First-principles data

wurtzite GaN (P63mc), Fe on Ga's site next to interstitial Be, in its lowest form at each charge by DD-r²SCAN (remark: not checked against measurements) => relaxation volume (charge +2, Fermi level at the valence band top) 7.9 Å³, relaxation volume (charge +2, Fermi level at the conduction band bottom) 20.0 Å³, slope of the formation energy with tensile biaxial strain in the (001) plane (charge +2, Fermi level at the valence band top) -166 meV/%, slope of the formation energy with tensile strain under uniaxial stress along [100] (charge +2, Fermi level at the valence band top, minimum over orientations) -61 meV/%, slope of the formation energy with tensile strain under uniaxial stress along [100] (charge +2, Fermi level at the valence band top, maximum over orientations) -47 meV/%
α-cristobalite SiO2(101) with 4.9 single silanols per nm², surface O atom (bonded to 2 Si, and to Mg of the adsorbate; 1.7 Å below the adsorbate-free surface's top heavy atom) beside the adsorbed product of the step O-Mg(C5H5)* + O3 → O-Mg(C5H5O3)* (earlier: MgCp2 binds at O-H and loses Cp as CpH), coverage 0.61 per nm² by HSE06 ΔSCF on r²SCAN+rVV10 geometries (remark: its lab check passed, but had no case like this; the product may have lower forms) => core-level O 1s binding energy (from the vacuum level of the adsorbate-free surface, calibrated to one measured line) 538.55 eV, core-level O 1s binding-energy shift (relative to the substrate's own line) 0.60 eV
HfO2 (Pca21), Sr on Hf's site next to Ta on Hf's site, charge -2, spin 1/2, about C1 symmetry, nucleus: Ta with 7 O at 1.90 to 2.30 Å, part of the defect and with the most spin by DD-PBE0 on HSE06 geometries (remark: transition-metal guests' couplings missed their lab check; much of the isotropic part may be the PAW potential's error; the PAW potential made test molecules' isotropic parts too large; the electron may be partly the host's own; the orbital term is left out, and may be large; the isotropic part lacks core polarization) => isotropic ¹⁸¹Ta hyperfine coupling a -558 MHz
rhombohedral ZnInGaO4 (indium gallium zinc oxide) (R3m), oxygen-site hydrogen, ordered model, (1 Ga + 3 Zn)-coordinated O site, charge +1, no free-carrier scattering, 1e20 defects/cm³ by HSE06 (partly with r²SCAN force constants) + T-matrix and Boltzmann transport (remark: the same calculation in r2SCAN missed its lab check on dopants that give free carriers; the defect's scattering is probably a little low; the real, disordered material conducts heat much less well) => mean phonon-defect scattering rate from the force-constant change alone (0.5 THz) 0.0098 ns⁻¹, mean phonon-defect scattering rate from the force-constant change alone (1 THz) 0.21 ns⁻¹
hexagonal Co (cobalt) (P63/mmc), in tension along [10-10], other stresses relaxed by GGA-PBEsol => transverse strain (perpendicular to the load and to [-12-10], at 1% tensile strain) -0.2 %, transverse strain (perpendicular to the load and to [-12-10], at 2.5% tensile strain) -0.4 %, transverse strain (perpendicular to the load and to [-12-10], at 5% tensile strain) -0.9 %, transverse strain (perpendicular to the load and to [-12-10], at 7.5% tensile strain) -1.5 %, transverse strain (perpendicular to the load and to [-12-10], at 10% tensile strain) -2.2 %
Cl substituting for Sc at the coincidence interface of Al3Sc(111) with N-terminated wurtzite AlN(000-1), most stable site, one solute atom per 1.16 nm², matched at 4:13 surface cells, rotated by 13.9°, AlN strained by 3.2% and 3.2% by r²SCAN (remark: an idealized interface, with no sites tried inside the AlN) => shortest Cl-Al distance from the solute 2.31 Å, shortest Cl-Sc distance from the solute 2.56 Å, shortest Cl-N distance from the solute 2.89 Å, Bader charge of the Cl solute -0.97 e, Voronoi volume of the Cl solute 21.1 Å³
ordered Hf0.5Zr0.5O2 (P21), zirconium-site platinum, an ordered alloy by r²SCAN with HSE06 band edges (remark: spin-orbit coupling matters here, and is left out; less sure for a partly filled d or f shell; the host's gap may be too narrow) => transition level above valence band (+1/0) 1.16 eV, transition level below conduction band (+1/0) 4.55 eV, transition level above valence band (0/-1) 2.82 eV, transition level below conduction band (0/-1) 2.88 eV, transition level above valence band (-1/-2) 3.07 eV, transition level below conduction band (-1/-2) 2.63 eV
MoO2Cl2* → MoOCl2* + O* on Mo(110) already carrying 3.6 × 10¹⁴ CH3/cm², 1.12 nm² cell by harmonic transition-state theory on rev-vdW-DF2 (remark: this method missed its lab check on clean surfaces' barriers; may be too fast, as any rise to the separated fragments isn't counted) => log10 of the forward rate constant in s⁻¹ (200 °C) 11.2, log10 of the forward rate constant in s⁻¹ (300 °C) 11.4, log10 of the forward rate constant in s⁻¹ (400 °C) 11.6, log10 of the reaction probability per collision from the gas (300 °C, if the layer doesn't block it) 0.0